DFT results

Within rev-vdW-DF2, Ta(HCl)(NH)Cl3 on N-terminated ε-TaN(10-11) (remark: this method missed its lab check; some starts fell apart, so it may be short-lived) is found to have a formation energy ΔEf with respect to solid tantalum and gaseous HCl, NH3 and H2 of -6.96 eV.
Within ωB97X-D3(BJ), gaseous SiH(NMe2)3⁺ (doublet, cation of: tris(dimethylamino)silane (3DMAS)) is found to have a widest angle at silicon between two Si–N bonds of 111 °.